Simulation summary

alpha-Al2O3, substitutional platinum on the aluminum site (PtAl), charge -2, spin 1/2, about C1 symmetry, nucleus: Al with 6 O at 1.86 to 1.97 Å, 4.59 Å from the atom with the most spin | r²SCAN on HSE06 geometries (remark: this charge is never the stable one) | ²⁷Al nuclear quadrupole coupling constant (NQCC): 1.63 MHz | site spin magnetisation (Voronoi-cell integration): 0.002 electrons
w-AlN, substitutional oxygen on the nitrogen site paired with substitutional scandium on the aluminum site (ON–ScAl), charge 0, spin 1/2, about C1 symmetry, nucleus: Al with 4 N at 1.87 to 1.90 Å, 5.28 Å from the atom with the most spin | HSE06 | ²⁷Al nuclear quadrupole coupling constant (NQCC): 2.00 MHz | quadrupolar asymmetry parameter ηQ: 0.17 | site spin magnetisation (Voronoi-cell integration): 0.010 electrons | PAW-sphere s spin population of the atom: 0.003 electrons | atomic p spin population ρp (PAW sphere): 0.003 electrons | d-projected spin magnetization within the atom's PAW sphere: 0.001 electrons